Computed values

YZrRu<sub>6</sub>B<sub>4</sub> (space group Pmmm) / r2SCAN meta-GGA / Y 4d PDOS at E<sub>F</sub> (states/eV/Y atom) 0.34 / Zr 4d PDOS at E<sub>F</sub> (states/eV/Zr atom) 0.74 / Ru 4d PDOS at E<sub>F</sub> (states/eV/Ru atom) 1.13 / B 2p PDOS at E<sub>F</sub> (states/eV/B atom) 0.14
YTiAs (space group P4/nmm) / r2SCAN meta-GGA / reflectivity at 450 nm 37 % / reflectivity at 550 nm 43 % / reflectivity at 633 nm 43 % / reflectivity at 650 nm 43 %
MnBe<sub>12</sub> (space group I4/mmm) / r2SCAN meta-GGA / on-site magnetic moment m_Mn 2.77 μ_B
La3Ni2In3 (space group C2/m) / r2SCAN meta-GGA / L* (CIELAB colour) 79 / a* 0.00 / CIE b* 1 / CIE 1976 a,b chroma 1
Sc<sub>4</sub>Ru<sub>3</sub>Pd (space group P4/mmm) / r2SCAN meta-GGA / stiffness coefficient c<sub>11</sub> 221 GPa / stiffness coefficient c<sub>12</sub> 125 GPa / stiffness coefficient c<sub>13</sub> 92.4 GPa / stiffness coefficient c<sub>33</sub> 244 GPa / stiffness coefficient c<sub>44</sub> 50.1 GPa / stiffness coefficient c<sub>66</sub> 81.1 GPa
VP<sub>2</sub>O<sub>7</sub> (space group P-1) / r2SCAN+U / average electron effective mass 7.20 m_e
Na<sub>3</sub>ScMo<sub>2</sub>O<sub>6</sub> (space group C2/m) / r2SCAN+U / nearest-neighbour bond length d(Sc–O) 2.13 Å / nearest-neighbour bond length d(Mo–O) 2.16 Å / nearest-neighbour bond length d(Na–O) 2.39 Å
Ag<sub>2</sub>HgGeSe<sub>3</sub>S (space group Cm) / r2SCAN+rVV10 / V<sub>zz</sub> at the Ag nucleus -7.76 ×10²¹ V/m² / (V<sub>xx</sub> − V<sub>yy</sub>)/V<sub>zz</sub> at the Ag site 0.52 / V<sub>zz</sub> at the Ge nucleus -2.38 ×10²¹ V/m² / (V<sub>xx</sub> − V<sub>yy</sub>)/V<sub>zz</sub> at the Ge site 0.42 / abs(C<sub>Q</sub>) for Ge 11.3 MHz / Ge NQR frequency ν<sub>NQR</sub> (highest line) 1.85 MHz